SevenNet-l3i5 (machine-learned potential) predicts that a neutral N interstitial in ZrWN (P4/nmm) (24-atom cell, from the pure elements) has a formation energy of -2.44 eV.

PBEsol predicts that a neutral O vacancy defect (site 3 of 3) in VAl₄O₇ (Cmcm, No. 63) (24-atom supercell, elemental reference states) has a formation energy of 5.84 eV.

LDA gives neutral antisite Al on the Sb sublattice in ordered Ga₀.₂₅Al₀.₇₅As₀.₇₅Sb₀.₂₅ (P3m1, No. 156) (32-atom supercell, elemental reference states) (remark: doubtful: it includes the strain energy of another functional's geometry) a formation energy of 1.73 eV.

r2SCAN predicts that a neutral Hf vacancy defect (13-fold site) in Hf₆RuAl₂ (P6̄2m, No. 189) (27-atom supercell, elemental reference states) has a formation energy of 3.24 eV.

r²SCAN+rVV10 gives a neutral C interstitial in AcCN2F (P21/m) (40-atom cell, from the pure elements) a formation energy of 4.23 eV.

PET-MAD-S 1.6 (machine-learned potential) gives a neutral Fr vacancy defect in FrRb₂Au₃ (P4/mmm, No. 123) (24-atom supercell, elemental reference states) a formation energy of 1.70 eV.

PBEsol predicts that a neutral Te vacancy defect (site 3 of 7) in CdZn₆Te₇ (R3m, No. 160) (42-atom supercell, elemental reference states) has a formation energy of 3.28 eV.

PBEsol gives neutral antisite Sn on the Si sublattice (site 7 of 7) in Sn₈Si₇C (P1, No. 1) (32-atom supercell, elemental reference states) a formation energy of 0.25 eV.

r2SCAN gives a neutral In vacancy defect in YSc₂InN (P4/mmm, No. 123) (30-atom supercell, elemental reference states) a formation energy of 4.12 eV.

PBEsol predicts that a neutral Sr vacancy defect (3-fold site) in Sr₅Pd₂Sn (Fmmm, No. 69) (32-atom supercell, elemental reference states) has a formation energy of 1.65 eV.

PBEsol gives a neutral K-on-Cs antisite in CsK2Cu3Sb2 (R-3m) (32-atom cell, from the pure elements) a formation energy of 0.16 eV.

PBEsol gives a neutral Mo-on-Hf antisite (9-fold site) in Hf2TaMoSi2 (Pmc21) (24-atom cell, from the pure elements) a formation energy of 1.79 eV.

PET-OMat-S (machine-learned potential) predicts that neutral interstitial N in TiNbMo₂Al₁₂ (I4/mmm, No. 139) (32-atom supercell, elemental reference states) has a formation energy of 0.30 eV.

r2SCAN gives neutral antisite In on the P sublattice (site 7 of 7) in InGa₂Al₄P₇ (Imm2, No. 44) (28-atom supercell, elemental reference states) a formation energy of 2.78 eV.

r2SCAN gives a neutral Pd-on-Cu antisite in Pd2CuAl3 (P-3m1) (36-atom cell, from the pure elements) (remark: doubtful: it includes the strain energy of another functional's geometry) a formation energy of -1.35 eV.

BEEF-vdW gives a neutral Zn vacancy defect (8-fold site) in La₂Au₃Zn₆ (P31m, No. 157) (33-atom supercell, elemental reference states) (remark: doubtful: it includes the strain energy of another functional's geometry) a formation energy of 0.52 eV.

PET-MAD-S 1.6 (machine-learned potential) predicts that a neutral Nb vacancy defect (site 1 of 2) in ordered Hf₀.₅Ti₀.₅NbO₄ (Pmm2, No. 25) (24-atom supercell, elemental reference states) (remark: doubtful) has a formation energy of 4.37 eV.

r2SCAN predicts that a neutral O vacancy defect in barium yttrium oxide (Fd3̄m, No. 227) (28-atom supercell, elemental reference states) has a formation energy of 6.66 eV.

PBEsol gives a neutral Mn vacancy defect in Mn₂PdAu₃ (Cmmm, No. 65) (36-atom supercell, elemental reference states) a formation energy of 0.71 eV.

TM predicts that a neutral native Ga interstitial in ordered In₀.₂₅Ga₀.₇₅P₀.₇₅Sb₀.₂₅ (Pmm2, No. 25) (32-atom supercell, elemental reference states) (remark: doubtful: it includes the strain energy of another functional's geometry) has a formation energy of 2.25 eV.

SOGGA predicts that a neutral Pd vacancy defect (13-fold site) in ordered Hf₁.₅Ti₀.₅Pd (P4mm, No. 99) (24-atom supercell, elemental reference states) (remark: doubtful: it includes the strain energy of another functional's geometry) has a formation energy of 2.80 eV.

LDA predicts that a neutral In vacancy defect (site 3 of 4) in In₄Al₂P₅Sb (P1, No. 1) (48-atom supercell, elemental reference states) (remark: doubtful: it includes the strain energy of another functional's geometry) has a formation energy of 4.21 eV.

r²SCAN+D3(BJ) gives a neutral Sn vacancy defect (site 2 of 3) in HfSn₃S₄Se₄ (P3m1, No. 156) (36-atom supercell, elemental reference states) a formation energy of 3.05 eV.

PBEsol gives a neutral Zr vacancy defect (site 1 of 2) in Zr₃V₂C₅ (R3̄m, No. 166) (40-atom supercell, elemental reference states) a formation energy of 8.22 eV.